Simulation summary

Task: estimate the r2SCAN result for hexagonal Gd(OH)3.
Answer: F_vib(50 K) 161 meV atom⁻¹, F_vib(100 K) 160 meV atom⁻¹, F_vib(200 K) 153 meV atom⁻¹, F_vib(298 K) 140 meV atom⁻¹, F_vib(600 K) 69 meV atom⁻¹ and F_vib(1000 K) -72 meV atom⁻¹

Q: What does r2SCAN+rVV10 give for Hg2Ge2As3P [No. 5]?
A: The DOS at EF with SOC is 0.002 per eV per atom.